Simulation summary

When the reaction [C4H12NSi]* + Ru(tmm)(CO)3 → [C4H12NSi]Ru(tmm)(CO)2* + CO (Ru(tmm)(CO)3 = tricarbonyl(trimethylenemethane)ruthenium) at a full inhibitor layer of bis(dimethylamino)dimethylsilane (bound by SiMe2(NMe2)2 + H* → SiC4H12N* + C2H7N; 1.4 per nm²) on Cu2O(100) with a bridging OH density of 5.6 nm⁻², as a model of the native oxide on Cu (1.43 nm² cell) is calculated with r2SCAN+rVV10 (remark: not checked against measurements), the final-state energy with products adsorbed, relative to reactants at infinite separation is 0.55 eV and the overall reaction energy, separated reactants to separated products is 0.83 eV. We ran DFT-r2SCAN on C (Fd-3m) (in shear on (001) along [110], other stresses relaxed) (remark: not checked against measurements; in r2SCAN an instability sets in before the peak) and found that its critical engineering shear strain at the stress peak is 21 %. When the reaction CH3C* + O* → CH2C* + OH* on the Rh(211) surface is calculated with RPBE//rev-vdW-DF2, the ΔE‡ from the separately adsorbed reactants is 1.10 eV. When a Ti interstitial in beta-silicon nitride (charge +1, spin 3/2, about S6 symmetry, nucleus: Ti with 6 N at 2.43 Å, part of the defect and with the most spin) is calculated with DFT-HSE06 (remark: transition-metal guests' couplings missed their lab check; the orbital term is left out, and may be large), the dipolar hyperfine constant T for ⁴⁷Ti (A∥ = a_iso + 2T) is -1.35 MHz.